orthorhombic Zn₂PdO₄ (Imma), holes by r2SCAN + spin-orbit coupling (remark: The undoped crystal's own electrons and holes change the coefficient by 10 μV/K or more up to 10¹⁸ per cm³ at 300 K, up to 10²⁰ at 600 K and up to 10²⁰ at 900 K, and the second set's often at heavier doping and lower temperature too. Those values, of which some even have their sign reversed, hang on the gap, and on giving electrons and holes the same relaxation time. r2SCAN usually makes a gap too narrow. HSE06 gives these bands a gap of 1.53 eV) => highest power factor over relaxation time (300 K) 6.9 ×10¹⁰ W/(m K² s), highest power factor over relaxation time (600 K) 20 ×10¹⁰ W/(m K² s), highest power factor over relaxation time (900 K) 33 ×10¹⁰ W/(m K² s)
tetragonal BaAu₂Te₂ (I4₁/amd), electrons by HSE06 + spin-orbit coupling => highest power factor over relaxation time (300 K) 6.2 ×10¹⁰ W/(m K² s), highest power factor over relaxation time (600 K) 17 ×10¹⁰ W/(m K² s), highest power factor over relaxation time (900 K) 30 ×10¹⁰ W/(m K² s)
monoclinic scandium(III) selenide (Sc₂Se₃) (C2/m), electrons by HSE06 + spin-orbit coupling => highest power factor over relaxation time (300 K) 11 ×10¹⁰ W/(m K² s), highest power factor over relaxation time (600 K) 30 ×10¹⁰ W/(m K² s), highest power factor over relaxation time (900 K) 48 ×10¹⁰ W/(m K² s)
rhombohedral Ag₈SF₆ (R-3), holes by r2SCAN + spin-orbit coupling (remark: The undoped crystal's own electrons and holes change the coefficient by 10 μV/K or more up to 10¹⁸ per cm³ at 300 K, up to 10²⁰ at 600 K and up to 10²⁰ at 900 K, and the second set's often at heavier doping and lower temperature too. Those values, of which some even have their sign reversed, hang on the gap, and on giving electrons and holes the same relaxation time. r2SCAN usually makes a gap too narrow. HSE06 gives these bands a gap of 1.08 eV) => highest power factor over relaxation time (300 K) 20 ×10¹⁰ W/(m K² s), highest power factor over relaxation time (600 K) 29 ×10¹⁰ W/(m K² s), highest power factor over relaxation time (900 K) 28 ×10¹⁰ W/(m K² s)